Calculated properties

Calculations on a neutral V_Zn center in Sc2Zn2O5 (scandium zinc oxide) (P-3m1) (36-atom simulation cell) with DD-RSH-CAM (remark: doubtful: the k-mesh, or the interpolation on it, may be too coarse) yield a calculated energy gap between occupied and unoccupied states of 0.965 eV.
With HSEsol, we obtain for a 2D sheet of Zr2TiPdTe8 (zirconium titanium palladium telluride) a calculated energy gap between occupied and unoccupied states of 0.199 eV.
Calculations on a neutral Cu_i center in antifluorite Mg2Ge (Fm-3m) (24-atom simulation cell) with DFT (PBEsol) yield a calculated energy gap between occupied and unoccupied states of 0.000 eV.
Calculations on a Ga_As center (3-fold site) in Cd2GeAs4 (Pnma) (on 1 of 16 sublattice sites) with PBEsol+U yield a calculated energy gap between occupied and unoccupied states of 0.043 eV.
Calculations on a neutral V_I center (3-fold site) in EuI2 (europium iodide) (Pbca) (24-atom simulation cell) with HISS yield a calculated energy gap between occupied and unoccupied states of 0.819 eV, a total spin magnetic moment of the cell of 57 μB and a largest local spin magnetic moment μ_spin of 7.047 μB.
With optB88-vdW, we obtain for In2PAs (P3m1) a calculated energy gap between occupied and unoccupied states of 0.000 eV.
With r2SCAN0, we obtain for Sn substituting for Nb in La3NbO7 (C2221) (1 in 4) a calculated energy gap between occupied and unoccupied states of 3.131 eV, a total spin magnetic moment of the cell of 1 μB and a largest local spin magnetic moment μ_spin of 0.495 μB.
Calculations on a Sn_Sb center in CaZnSbH (R3m) (doped with 25% tin) with vdW-DF-cx yield a calculated energy gap between occupied and unoccupied states of 0.000 eV.
Calculations on a neutral Li_i center in SiTe2 (C2/c) (36-atom simulation cell) with DFT (LDA) yield a calculated energy gap between occupied and unoccupied states of 0.000 eV.
Calculations on a Pb_Ti center in Ti3InN (titanium indium nitride) (R-3m) (on 1 of 21 sublattice sites) with hybrid DFT (HSE06) yield a calculated energy gap between occupied and unoccupied states of 0.000 eV.
Calculations on Bi substituting for As in wurtzite GaAs (P63mc) (1 in 24) with DFT (LDA) yield a calculated energy gap between occupied and unoccupied states of 0.166 eV.
With rMS-RPBEl, we obtain for FeZrBr6 (iron zirconium bromide) (C2/m) a calculated energy gap between occupied and unoccupied states of 1.282 eV.
With PBEsol+U, we obtain for Na2MnNiO4 (sodium manganese nickel oxide) (P2/m) a calculated energy gap between occupied and unoccupied states of 0.153 eV.
Calculations on a Hg_Ga center (site 1 of 5) in InGa7Sb8 (indium gallium antimonide) (Pmm2) (on 1 of 14 sublattice sites) with DFT (LDA) yield a calculated energy gap between occupied and unoccupied states of 0.000 eV.
Calculations on V2WMoTe8 (vanadium tungsten molybdenum telluride) (P3m1) with DFT (LDA) (remark: doubtful: the moment doesn't fit the electron count, so bands are partly filled on this k-mesh) yield a calculated energy gap between occupied and unoccupied states of 0.000 eV.
With DFT (PBEsol), we obtain for a Sb_Te center in stannite Cu2ZnSiTe4 (I-42m) (on 1 of 16 sublattice sites) a calculated energy gap between occupied and unoccupied states of 0.000 eV.